First-principles data

crystal; space group; measured; method; result
trigonal (H₃O)MgF₃·6H₂O; P31c; -; r2SCAN+D3; "ρ_calc 1.66 g/cc; signed distance to the hull of all other phases (positive above) 21 meV per atom"
tetragonal In₈RuZr₂; P4/mmm; -; r²SCAN; "ρ_calc 8.27 g/cc; signed distance to the hull of all other phases (positive above) 48 meV per atom; atomization energy per atom 3.62 eV atom⁻¹; electronic DOS g(EF) 0.46 per eV per atom"
Li2CuTaSe4; P-42m; -; DD-r2SCANH with spin-orbit coupling; DD-r2SCANH minimum direct gap minus fundamental gap 0.38 eV
tetragonal Cu₂LaGe₂; I4/mmm; -; r²SCAN; "ρ_calc 7.55 g/cc; signed distance to the hull of all other phases (positive above) -58 meV per atom; atomization energy per atom 4.50 eV atom⁻¹; electronic DOS g(EF) 0.29 per eV per atom"
orthorhombic trizirconium tetranitride; -; Zr3N4 (phase not stated): density 5.9 g/cm³; r²SCAN; "ρ_calc 6.30 g/cc; signed distance to the hull of all other phases (positive above) -28 meV per atom; atomization energy per atom 6.98 eV atom⁻¹"
tetragonal tellurium(IV) oxide; P4₂/mbc; -; HSE06; net spin moment 0.00 μB per atom
tetragonal Y₅Ba₂H₁₂; I4/mmm; -; r²SCAN; net spin moment 0.00 μB per atom
orthorhombic lutetium cobalt oxide; Cmcm; -; r2SCAN+U; "ρ_calc 9.60 g/cc; signed distance to the hull of all other phases (positive above) 70 meV per atom"